Calculated properties

Q: What does SevenNet-0 (machine-learned potential) give for AuAl (Pnma, #62) (remark: doubtful: it relaxed to a cell whose proportions differ from the given one's by over 8%)?
A: The volume per atom is 17.7 A^3/atom.

Task: estimate the PBEsol result for the (001) surface of AgCu (Cmmm, #65) (12.4 Å film).
Answer: workfunction 4.27 eV

Task: estimate the HSE06 result for VRuTe3 (R-3, #148) (remark: doubtful).
Answer: formation enthalpy -0.52 eV atom⁻¹

Q: What does WC give for the (110) surface of Cu8Al (I4/mmm, #139) (10.8 Å film)?
A: The workfunction is 4.54 eV.

Task: estimate the BLYP result for the (010) surface of Al2B2N3As (Cm, #8) (6.6 Å film).
Answer: calculated bandgap energy 0.87 eV

Q: What does r²SCAN give for the (110) surface of Sc2Pd2Ge3 (Cmcm, #63) (7.8 Å film)?
A: The specific surface energy is 1.40 J/m².

Task: estimate the PBEsol result for Pb4SnSe2STe2 (Amm2).
Answer: formation enthalpy -0.41 eV atom⁻¹

Task: estimate the rVV10 result for a sheet of InGeS3 (P-31m) (2 layers).
Answer: cleavage energy Ecl 0.34 J/m²

Q: What does HSE06 give for Ga2Al4P5Se (Cm, #8) (far pair)?
A: The calculated maximum bandgap in the neighbourhood of the Fermi energy is 1.894 eV and the calculated occupied-unoccupied gap is 0.000 eV.

Q: What does DD-PBE0 give for B3P2Sb (Imm2, #44)?
A: The calculated maximum bandgap in the neighbourhood of the Fermi energy is 1.094 eV and the calculated occupied-unoccupied gap is 1.094 eV.

Task: estimate the r²SCAN result for the (110) surface of VRu3Si2 (P4/mmm, #123) (4.1 Å film).
Answer: workfunction 4.85 eV

Task: estimate the PBEsol result for the (010) surface of SrSn5Te6 (C2/m, #12) (6.7 Å film) (remark: doubtful).
Answer: workfunction 4.60 eV